r2SCAN shifted to the HSE06 gap predicts that Ra2AmF8 in C2/m, No. 12 has an E_onset (direct absorption, α = 1/μm) of 3.89 eV, a calculated optical absorption onset relative to Eg of 0.43 eV, an E_onset (direct absorption, α = 10/μm) of 7.06 eV, a direct-transition absorption coefficient α(589 nm) of 0.00 per μm and a theoretical maximum power conversion efficiency of a 0.5 μm thick solar cell from direct absorption of 0.1 %.

r2SCAN shifted to the HSE06 gap predicts that AcMg2NbN4 in Pmn2_1, No. 31 has an E_onset (direct absorption, α = 1/μm) of 4.00 eV, a calculated optical absorption onset relative to Eg of 0.96 eV, an E_onset (direct absorption, α = 10/μm) of 4.26 eV, a direct-transition absorption coefficient α(589 nm) of 0.00 per μm and a theoretical maximum power conversion efficiency of a 0.5 μm thick solar cell from direct absorption of 0.4 %.

r2SCAN shifted to the HSE06 gap + SOC predicts that RbAgBiF5 in C2/c, No. 15 has an E_onset (direct absorption, α = 1/μm) of 4.37 eV, a calculated optical absorption onset relative to Eg of 0.17 eV, an E_onset (direct absorption, α = 10/μm) of 4.70 eV, a direct-transition absorption coefficient α(589 nm) of 0.00 per μm and a theoretical maximum power conversion efficiency of a 0.5 μm thick solar cell from direct absorption of 0.0 %.

r2SCAN+U+rVV10 shifted to the HSE06 gap gives NiAu2F8 in C2, No. 5 an E_onset (direct absorption, α = 1/μm) of 4.02 eV, a calculated optical absorption onset relative to Eg of 0.11 eV, an E_onset (direct absorption, α = 10/μm) of 4.64 eV, a direct-transition absorption coefficient α(589 nm) of 0.00 per μm and a theoretical maximum power conversion efficiency of a 0.5 μm thick solar cell from direct absorption of 0.0 %.